Crystal; Symmetry; Method; Result
La5Fe2Al3; Cmcm; r2SCAN; atomic volume 26.6 Å3/atom
Ba2YGeTe5; Cmc21; r²SCAN+rVV10; "Vzz at the Y nucleus -3.20 ×10²¹ V/m²; EFG asymmetry (Y) 0.96; Vzz at the Ge nucleus -6.63 ×10²¹ V/m²; EFG asymmetry (Ge) 0.67; Ge quadrupolar coupling constant CQ (absolute value) 31.4 MHz; Ge NQR frequency ν_NQR (highest line) 5.04 MHz"
Sc2Ti4Ge3N3; C2/c; r2SCAN; "Sc 3d PDOS at EF (states/eV/Sc atom) 0.47; Ti 3d PDOS at EF (states/eV/Ti atom) 0.91; Ge 4s PDOS at EF (states/eV/Ge atom) 0.025; Ge 4p PDOS at EF (states/eV/Ge atom) 0.23; N 2p PDOS at EF (states/eV/N atom) 0.055"
MgPtIn5; P4/mmm; r2SCAN; "shortest Pt–In bond length 2.80 Å; closest In–In contact distance 3.16 Å; shortest Mg–In bond length 3.21 Å"
Ag(NH3)2F·2NH3; Pnna; r²SCAN+rVV10; "occupation n_4d per Ag atom 9.7; silver 4d band centre (filled states only, valence band top at zero) -2.53 eV; occupation n_2p per N atom 4.4; nitrogen 2p band centre (filled states only, valence band top at zero) -5.15 eV; occupation n_1s per H atom 0.5; hydrogen 1s band centre (filled states only, valence band top at zero) -6.81 eV"
YMnS3; Pnma; r2SCAN; site-projected magnetic moment of Mn 3.69 Bohr magnetons
PbCdF6; P-31c; r²SCAN shifted to the HSE06 gap; "direct absorption edge (α = 1 μm⁻¹) 4.84 eV; theoretical absorption threshold measured from the band-gap energy 0.54 eV; direct absorption edge (α = 10 μm⁻¹) 5.25 eV; α_dir(589 nm) 0.00 per μm; ideal PCE at 0.5 μm absorber thickness (direct transitions only) 0.0 %"
Ca6Se5; C2/m; HSE06; "theoretical Eg (direct) 0.99 eV; theoretical band gap including spin-orbit coupling 0.89 eV"
Ca2Al2Sn2O9; Pbcn; r2SCAN; "Vzz at the Ca nucleus -1.25 ×10²¹ V/m²; EFG asymmetry (Ca) 0.64; Ca quadrupolar coupling constant CQ (absolute value) 1.24 MHz; Ca NQR frequency ν_NQR (highest line) 0.254 MHz; Vzz at the Al nucleus -0.98 ×10²¹ V/m²; EFG asymmetry (Al) 0.54"
Zr6RhZn; R-3; r2SCAN; "unscreened free-carrier plasma energy ħω_p 3.25 eV; lowest plasmon energy 15.71 eV; LSPR quality factor −ε′/ε″ (λ = 633 nm) 0.39; solar absorptance αs (opaque) 35 %; light transmittance τv of a 10 nm layer 19 %; width of the photon-energy range with hyperbolic dispersion 0.00 eV"
Ag2TiTe3; C2/m; r²SCAN+rVV10; B0 43 GPa
YAgSi2; Cmcm; r2SCAN; "Re εr at 633 nm wavelength 1.4; imaginary dielectric function ε2(633 nm) 19"
RbHPO3F; P21/c; r2SCAN; theoretical bandgap 6.02 eV
EuNb2V2O11; R-3m; HSE06; theoretical bandgap 0.25 eV
K3CeSc3Se8; R-3m; r²SCAN+rVV10 shifted to the HSE06 gap; "static refractive index n(0) 2.42; optical permittivity ε_opt 5.84; real refractive index (589 nm) 2.71; long-wavelength birefringence 0.274; birefringence at a wavelength of 589 nm 0.495; direct absorption edge (α = 1 μm⁻¹) 2.38 eV"
C19H16N4S; P-1; r²SCAN+rVV10 shifted to the HSE06 gap; "static refractive index n(0) 2.05; optical permittivity ε_opt 4.21; real refractive index (589 nm) 2.54; long-wavelength birefringence 0.781; birefringence at a wavelength of 589 nm 1.751; direct absorption edge (α = 1 μm⁻¹) 2.30 eV"
LaMgInSn; Pmmm; r2SCAN; "occupation n_5d per La atom 2.7; DOS-weighted average of E − EF over occupied La 5d states -2.03 eV; occupation n_4f per La atom 0.1; DOS-weighted average of E − EF over occupied La 4f states -1.09 eV; occupation n_5s per In atom 1.3; DOS-weighted average of E − EF over occupied In 5s states -5.21 eV"
K2NaScBi2; Ibam; HSE06; theoretical bandgap 1.37 eV
CsCrSnS4; Pm; r²SCAN+rVV10; "mean Bader atomic volume of cesium 36.6 Å³; mean Bader atomic volume of chromium 9.9 Å³; mean Bader atomic volume of tin 14.3 Å³; mean Bader atomic volume of sulfur 28.3 Å³"
InGa9Sn2; P4/mmm; r2SCAN; D_calc 6.60 g cm⁻³
CaAuSi; C2/m; r2SCAN; "imaginary dielectric function ε2 (interband only) at 0.5 eV 22; imaginary dielectric function ε2 (interband only) at 0.75 eV 20; imaginary dielectric function ε2 (interband only) at 1 eV 21; imaginary dielectric function ε2 (interband only) at 1.25 eV 17; imaginary dielectric function ε2 (interband only) at 1.5 eV 16; imaginary dielectric function ε2 (interband only) at 2 eV 15"
Cs2TlCrI6; Fm-3m; HSE06; "theoretical Eg (direct) 1.90 eV; theoretical band gap including spin-orbit coupling 1.63 eV"
TlNbWO6; Imma; r²SCAN with spin–orbit coupling; "energy separation of the spin-split valence bands 0.00 meV; k-linear spin-splitting coefficient of the valence band 0.00 eV Å; energy separation of the spin-split conduction bands 0.00 meV; spin-splitting parameter α of the conduction band 0.00 eV Å"
Rb3U2NpO9; P-3m1; r2SCAN; atomic volume 16.2 Å3/atom
NaAlSi3O8; Pc; HSE06; theoretical bandgap 6.94 eV
Ti2Ir3Ga2; R-3m; r2SCAN; "mean net atomic charge of Ti from Bader analysis 1.58 e; mean net atomic charge of Ir from Bader analysis -1.41 e; mean net atomic charge of Ga from Bader analysis 0.53 e"
Y3BBi; Cmmm; r²SCAN+rVV10; "occupation n_4d per Y atom 2.0; DOS-weighted average of E − EF over occupied Y 4d states -2.01 eV; occupation n_2p per B atom 2.6; DOS-weighted average of E − EF over occupied B 2p states -1.51 eV; occupation n_6s per Bi atom 1.7; DOS-weighted average of E − EF over occupied Bi 6s states -11.25 eV"
B2 NpTe; -; r²SCAN+rVV10; N(EF) 0.35 per eV per atom
Cs4SnGe3Br12; Im-3m; r²SCAN+rVV10; ΔHf -1.26 eV atom⁻¹
Na2CePaS4; P2/m; HSE06; theoretical bandgap 0.00 eV
C12H6Br2Cu2FeN8; C2/c; r²SCAN with spin–orbit coupling; "energy separation of the spin-split valence bands 0.00 meV; k-linear spin-splitting coefficient of the valence band 0.00 eV Å; energy separation of the spin-split conduction bands 0.00 meV; spin-splitting parameter α of the conduction band 0.00 eV Å"
Ta3Nb4Mo4; C2/m; r2SCAN; "imaginary dielectric function ε2 (interband only) at 3 eV 19; imaginary dielectric function ε2 (interband only) at 5 eV 20"